In9AgNi5 (P31m)
functional: HSE06
formation energy from the elements: -0.21 eV per atom

Zn2HgSeTe2 (Cm)
functional: LDA
remark: doubtful: it includes the strain energy of another functional's geometry
formation energy from the elements: -0.33 eV per atom

Al4InPAs4 (Cm)
functional: LAK
remark: doubtful: it includes the strain energy of another functional's geometry
formation energy from the elements: -0.57 eV per atom

Mg4IrPtAl2 (P-6m2)
functional: SG4
remark: doubtful: it includes the strain energy of another functional's geometry
formation energy from the elements: -0.56 eV per atom